Computed values

## Sc₂CaSrP₂O₂ (space group Pm, monoclinic)
PBEsol results
mean electronic relative permittivity: 6.417
long-wavelength refractive index (mean over directions): 2.533

## CdZn₃Be₄Se₈ (space group P1, triclinic)
r2SCAN results
mean electronic relative permittivity: 5.998
long-wavelength refractive index (mean over directions): 2.449

## Ba₂K₂AsP (space group P4̄m2, tetragonal)
PBEsol results
remark: doubtful
mean electronic relative permittivity: 6.258
long-wavelength refractive index (mean over directions): 2.502

## Na2LiTl2Br5 (space group C2/m)
r2SCAN results
mean electronic relative permittivity: 3.546
long-wavelength refractive index (mean over directions): 1.883